First-principles data

crystal	symmetry	system	functional	remark	result
rock salt GaN with Zn on 12.5% of the cation sites and compensating vacancies on 4.17% of the N sites	-	stress-free, one quasi-random Ga42Zn6N46 cell	DFT-PBEsol	the same calculation in r2SCAN+rVV10 missed its lab check	energy relative to the wurtzite phase 726.1 meV per formula unit
perovskite BaTiO3 with 1 Ba for Ti and 1 O vacancy in 8 formula units	-	lowest arrangement found, stress-free, space group Cm, pseudocubic axes a ≤ b ≤ c, single domain at 0 K and fixed strain	DFT-PBEsol	the same calculation in r2SCAN+rVV10 missed its lab check; a very soft mode makes the permittivity uncertain along one axis; the cell is polar, so this may be a frozen ferroelectric's response	lowest principal static permittivity 20.1; middle principal static permittivity 71.9; highest principal static permittivity 113
gaseous NbCl2⁺	-	triplet, cation of: niobium dichloride	PBE0-D3(BJ)//ωB97X-D3(BJ)	the singlet is spin-contaminated, so the true gap is probably about twice this	electronic energy of the singlet relative to the triplet 0.33 eV
alpha-aluminium oxide	-	Ru interstitial (Ruᵢ), overall spin moment 2 μB when the defect charge is 0, 1 μB when it is -1	DFT-r2SCAN	the spin is unsure; one charge is never the lowest (negative U); this method missed its lab check	transition level above valence band (0/-1) 5.83 eV; transition level below conduction band (0/-1) 1.32 eV
heavily doped SiGe (F-43m) with 1.56% substitution of Ge by Sb ([Sb] = 3.7×10²⁰ cm⁻³)	-	ordered alloy, periodic dopants in charge state q = 0, undoped lattice parameters from r2SCAN, w/o SOC	TASK on r2SCAN geometries	the same calculation in HSE06 missed its lab check	optical effective mass (undoped host with as many electrons in rigid bands) 0.323 m_e; unscreened plasma energy (undoped host with as many electrons in rigid bands) 1.25 eV
dissociative electron ionisation of an isolated ReF₅ molecule giving neutral ReF₄, F⁺ and 2 outgoing electrons	-	-	B2GP-PLYP-D3(BJ)//ωB97X-D3(BJ)	not checked against measurements	thermochemical threshold energy at 0 K 21.43 eV
bare (110) face of RuAl	-	surface Ru atom (bonded to 6 Al and 4 Ru, and to P of the adsorbate; 0.1 Å above the adsorbate-free surface's top heavy atom) beside intact adsorbed PCl3, adsorbate coverage of 1.00 per nm²	r2SCAN ΔSCF on r2SCAN+rVV10 geometries	its lab check passed, but had no case like this; its calibration, in a metal, may not carry over; at best metastable, as a reacted form is lower	core-level Ru 3d5/2 binding energy (from the Fermi level, calibrated to one measured line) 279.12 eV
a-HfO₂/a-In₃GaZn₂O₈ interface with a nearby oxygen vacancy	-	mixed Ga/In/Zn coordination (1/2/1), 6.4 Å inside a-In₃GaZn₂O₈ from interface 1	TASK	one site in one model; a metastable level in HSE06; not converged with the cell's size; the same calculation in HSE06 missed its lab check	transition level above valence band of amorphous In3GaZn2O8 (+1/0) 1.00 eV
MoF_ads → Mo_ads + F_ads on tetragonal-phase MoSi₂(112), Si-terminated	-	-	harmonic transition-state theory on r2SCAN+rVV10//rev-vdW-DF2	the same calculation in rev-vdW-DF2 missed its lab check on barriers	log10 of the forward rate constant in s⁻¹ (200 °C) 5.7; log10 of the forward rate constant in s⁻¹ (300 °C) 6.8; log10 of the forward rate constant in s⁻¹ (400 °C) 7.6; log10 of the backward rate constant in s⁻¹ (300 °C, per site at unit coverages) 7.4
In/Nb co-substituted Pca2₁ HfO₂ (In on 3.12% of cation sites, Nb on 3.12% of cation sites)	-	unstressed, one Hf₃₀InNbO₆₄ SQS, uniform polarization inversion, polar → tetragonal → reversed polar	DFT (LDA)	not checked against measurements	switching barrier 74.1 meV per formula unit; energy of the reversed state relative to the start, with the dopants left in place -0.6 meV per formula unit; spontaneous polarization (half the charge switched along c) 56.9 μC/cm²
Σ3 (112)[11̄0] symmetric tilt grain boundary of CsCl-structured NiAl with substitutional Ni on Al sites	-	solute concentration per unit boundary area: 1.24 nm⁻²	DFT-r2SCAN	not checked against measurements	segregation energy from the same sort of site in bulk NiAl (negative if bound) (most stable site) -0.44 eV
regular network Hf-O bond near the interface of a-InGa₃Zn₂O₈ with an a-HfO₂ overlayer	-	3.0 Å into the amorphous HfO2 from interface 1, total charge 0, reaction: among the atoms of Hf-O + HF, a step that breaks O-Hf, O-H, O-Hf, O-Hf, Hf-O, Hf-O and Hf-F and forms Zn-O, O-Hf, O-Hf, O-Hf, O-Hf, O-Hf, O-H, Hf-F, Hf-O, Hf-F and Hf-O	RPBE	one path at one site in one model; a more direct path may be much lower; may include a change elsewhere in the stack; more than one step, with one saddle converged; not checked against measurements	forward barrier 1.29 eV; reverse barrier 1.22 eV
polar orthorhombic (Pca21) HfO2 with Gd on 3.12% of the cation sites and Nb on 3.12% of the cation sites	-	stress-free, one quasi-random Hf30GdNbO64 cell, uniform polarization reversal with the polar and spacer layers swapping roles	r2SCAN+rVV10	another path to the same state is lower; 4f levels left out	volume per cation site (at the transition state) 35.37 Å³; calculated band gap (at the transition state) 3.96 eV
otherwise H-covered Ge(001)-2×1	-	reaction SbH3(g) → SbH2* + H* (dissociative adsorption) at the two atoms of one dimer (bare Ge and bare Ge), 2.56 nm² cell	r2SCAN+rVV10	-	Sb-Ge distance at the transition state (a bond that the reaction forms) 3.15 Å; H-Ge distance at the transition state (a bond that the reaction forms) 1.67 Å; Sb-H distance at the transition state (a bond that the reaction breaks) 2.02 Å; lower bound on the transition state's imaginary frequency 143 cm-1
SrCd₂Ge₂	I4/mmm, No. 139	cell and coordinates from the r²SCAN meta-GGA	DFT-HSE06	-	product ρλ of resistivity and mean free path (constant mean free path, along a) 26.4 ×10⁻¹⁶ Ω m²; product ρλ of resistivity and mean free path (constant mean free path, along c) 16.2 ×10⁻¹⁶ Ω m²; product ρλ of resistivity and mean free path (constant mean free path, from the conductivity's mean over directions) 21.8 ×10⁻¹⁶ Ω m²
a-SiO₂ slab with 4.1 surface OH per nm²	-	reaction [C4H7O2]* + Mo(CO)6 → [C4H7O2]Mo(CO)5* + CO at a full inhibitor layer of butanoic acid (bound by nPrCOOH + OH* → C4H7O2* + H2O; 3.4 per nm²), simulation cell cross-section 1.45 nm²	optB88-vdW//r2SCAN+rVV10	not checked against measurements; an unconfirmed saddle; one patch of a glass that a learned potential made; the slab has a lower form	transition-state energy (relative to the separated reactants) 0.13 eV; activation barrier (from the adsorbed state) 0.87 eV